| compound | space group | system | method | result |
|---|---|---|---|---|
| MnIrAl2 | P4/mmm | - | DFT (PBE) | density of states within about 0.2 eV of the Fermi level 0.497 states/eV per atom; mean Fermi velocity 4.159 10⁵ m/s; spin polarisation near the Fermi level -70.51 %; largest spin moment on one atom 1.875 μB |
| HfPtSi | F-43m | - | DFT (PBE) | static permittivity 19 |
| SnSi4C5 | R3m | - | DFT (PBE) | calculated smallest direct gap 2.044 eV |
| SrFe$_{2}$HfO$_{6}$ | R3 | - | DFT (PBE) | energy of formation -2.3 eV/atom |
| PtCu | R$\bar{3}$m | using the PtAu cell parameters | DFT (PBEsol) | density of states within about 0.2 eV of the Fermi level 0.495 states/eV per atom; mean Fermi velocity 6.934 10⁵ m/s |
| rocksalt silver monochloride | Fm$\bar{3}$m | under biaxial strain of +1% in the (001) plane | PET-OMat-S (machine-learned potential) | energy relative to the unstrained cell 0.435 meV/atom; mean in-plane stress, positive in tension 0.314 GPa |
| SnCdO$_{2}$ | P4mm | at 4 GPa | PBE+D3(BJ) | lattice constant a 3.926 Å; lattice constant c 3.986 Å; density 7.110 g/cm³; mean distance to the nearest neighbour 2.203 Å; mean distance from the Cd site to its 4 nearest neighbours 2.244 Å |
| K2PtCl6-type Rb$_{2}$WCl$_{6}$ | - | under biaxial strain of -1% in the (111) plane | revPBE | density of states within about 0.2 eV of the Fermi level 1.436 states/eV per atom |
| PtCo$_{3}$Si$_{4}$ | Amm2 | under biaxial strain of +0.5% in the (010) plane | DFT (PBEsol) | density of states within about 0.2 eV of the Fermi level 0.598 states/eV per atom; spin polarisation near the Fermi level -25.86 %; largest spin moment on one atom 0.428 μB; energy relative to the unstrained cell 0.400 meV/atom; mean in-plane stress, positive in tension 1.309 GPa |
| Zn$_{3}$Al$_{2}$Ge$_{3}$N$_{8}$ | Cmm2 | - | SevenNet-0 (machine-learned potential) | volume 12 Å³/atom |
| PtBi$_{4}$ | P4/nbm | - | DFT (PBE) | bulk modulus 57 GPa |
| Na6AsPO8 | P23 | - | HSE06@PBE | calculated band gap 5.3 eV |